Calculated properties

an A15 Zr3Au(321) slab was studied in r2SCAN meta-GGA, where its γ_surf equals 1.91 J/m2. In3Se2S2 [C2/m] was studied in r²SCAN+rVV10, where its enthalpy of formation equals -0.68 eV per atom. Within Boltzmann equation in the hybrid HSE06, calcium ferrite-type MgAl2O4 [Pnma] is found to have a relative coherence contribution to the lattice thermal conductivity at 300 K (BTE, HSE06) of 11.89 %, a κL anisotropy (max/min) at 300 K from the HSE06 phonon BTE of 2.71, a κL along the lowest-κL direction (HSE06, 300 K) of 5.71 W/m-K, a mean ratio of phonon linewidth to phonon frequency at 300 K from the Boltzmann equation with HSE06 force constants of 1.96 % and an average κL at 300 K (HSE06, BTE) of 9.05 W/m-K. In experiments on MgAl2O4 (Fd-3m), the thermal conductivity is 15 W/(m K) (ceramic). Within r2SCAN meta-GGA, BaCa2Si3O9 [P-1] is found to have a calculated direct gap Eg^dir of 5.49 eV. Within r2SCAN meta-GGA, NbSbO5 [Cc] is found to have a volume of 14.7 Å³/atom. Within HSE06 hybrid DFT, Mg4Te3Se [P-4m2] is found to have a volume of 31.8 Å³/atom. a NbSn(10-12) slab [P6_3/mmc] was studied in r2SCAN meta-GGA (remark: perhaps lowered by a distortion), where its γ_surf equals 0.10 J/m2. Ru3Rh7 [P-6m2] was studied in r2SCAN meta-GGA, where its enthalpy of formation equals 0.00 eV per atom.